According to DFT-LDA, polar orthorhombic ZrO₂ (space group 29) with cation-site Ca at 3.12% and compensating O vacancies on 1.56% of the O sublattice ((001) film, -2% biaxial strain, Zr₃₁CaO₆₃ SQS cell, single domain, axis 1 = long axis, axis 3 ∥ P (fluorite reference)) (remark: not checked against measurements) has a piezoelectric modulus e31 of -0.07 C/m2, a piezoelectric modulus e32 of -1.98 C/m2, a piezoelectric modulus e15 of 0.07 C/m2 and a piezoelectric modulus e24 of 0.90 C/m2.